Computed values

compound & symmetry & functional & remark & magnetic moment [μB/atom] \\
\hline
Zr2PbN & P63/mmc & DFT (r2SCAN) & - & 0.0 \\
Ho3Er3MnBi2 & P-62m & DFT (r2SCAN) & 4f moments left out & 0.1 \\
strontium gehlenite (Sr2Al2SiO7) & - & r2SCAN+rVV10 & - & 0.0 \\
AgHg2BS4 & Pmn21 & DFT (r2SCAN) & - & 0.0 \\